{"formula": "Al2Se2S", "sg": "P1", "xc": "HSE06 hybrid DFT", "hole effective mass (harmonic mean over directions) [mₑ]": 0.972, "mixing enthalpy with respect to Imm2 Al2S3 and Imm2 Al2Se3 [meV atom⁻¹]": 4.805}
{"formula": "Cs4PdPtTe4", "sg": "C2/m, #12", "xc": "DFT (PBEsol)", "hole effective mass (harmonic mean over directions) [mₑ]": 1.022, "Γ-point frequency of the computational cell's topmost phonon branch [cm⁻¹]": 199.2, "mixing enthalpy with respect to Immm Cs2PdTe2 and Immm Cs2PtTe2 [meV atom⁻¹]": 1.693}
{"formula": "Y16Sc3Al5O36", "sg": "P1", "xc": "AM05", "remark": "doubtful", "hole effective mass (harmonic mean over directions) [mₑ]": 5.163}
{"formula": "ZrTi2Pt2NiGe3", "sg": "Cm, #8", "xc": "r2SCAN meta-GGA", "hole effective mass (harmonic mean over directions) [mₑ]": 0.602, "mixing enthalpy with respect to Imm2 Ti3Pt2NiGe3 and Imm2 Zr3Pt2NiGe3 [meV atom⁻¹]": 14.87}
{"formula": "Y2CdZnAs2O2", "sg": "P-4m2", "xc": "DFT-LDA", "hole effective mass (harmonic mean over directions) [mₑ]": 0.266}
{"formula": "Sc2In2Ga3N7", "sg": "Cm, #8", "xc": "DFT (PBEsol)", "remark": "doubtful", "hole effective mass (harmonic mean over directions) [mₑ]": 0.688}
{"formula": "Li4Sr4AsP3", "sg": "Pm, #6", "xc": "mTASK", "hole effective mass (harmonic mean over directions) [mₑ]": 0.525}
{"formula": "MgCu2SiSe3Te", "sg": "Cm", "xc": "PBEsol+U", "remark": "doubtful", "hole effective mass (harmonic mean over directions) [mₑ]": 0.344}
{"formula": "CaZnO2", "sg": "Pnma", "xc": "r2SCAN meta-GGA", "remark": "doubtful", "hole effective mass (harmonic mean over directions) [mₑ]": 1.330}
{"formula": "BiSO", "sg": "I4/mmm, #139", "xc": "SOGGA", "remark": "doubtful: the gap is so narrow that the bands may be inverted", "hole effective mass (harmonic mean over directions) [mₑ]": 0.260}
{"formula": "Na2Li2V4SeS7", "sg": "Cm, #8", "xc": "r2SCAN meta-GGA", "hole effective mass (harmonic mean over directions) [mₑ]": 1.087, "mixing enthalpy with respect to P-3m1 NaLiV2S4 and P-3m1 NaLiV2Se4 [meV atom⁻¹]": 4.677}
{"formula": "BaCaCdAsBi", "sg": "Cmc21, #36", "xc": "GLLB-SC", "hole effective mass (harmonic mean over directions) [mₑ]": 0.144}
{"formula": "K2MgZrSe2S2", "sg": "P2/m, #10", "xc": "r2SCAN meta-GGA", "hole effective mass (harmonic mean over directions) [mₑ]": 0.717, "G_Hill [GPa]": 28.08, "Young's modulus (Voigt–Reuss–Hill average) [GPa]": 70.11, "mixing enthalpy with respect to P2/m K2MgZrS4 and P2/m K2MgZrSe4 [meV atom⁻¹]": 4.079, "Voigt-Reuss-Hill Poisson ratio ν_VRH": 0.248, "aggregate compressional wave velocity VP [km/s]": 4.899}
{"formula": "Al2B3P4As", "sg": "R3m, #160", "xc": "OFR2", "hole effective mass (harmonic mean over directions) [mₑ]": 0.405}
{"formula": "K2SrZn2Se3S", "sg": "Cm, #8", "xc": "DFT (PBEsol)", "hole effective mass (harmonic mean over directions) [mₑ]": 0.699}
{"formula": "K2RbAg3O6", "sg": "P2/m, #10", "xc": "r2SCAN meta-GGA", "hole effective mass (harmonic mean over directions) [mₑ]": 1.700, "G_Hill [GPa]": 23.36, "Young's modulus (Voigt–Reuss–Hill average) [GPa]": 61.14, "mixing enthalpy with respect to Pmmm RbAgO2 and Pmmm KAgO2 [meV atom⁻¹]": 2.697, "Voigt-Reuss-Hill Poisson ratio ν_VRH": 0.308, "aggregate compressional wave velocity VP [km/s]": 4.122}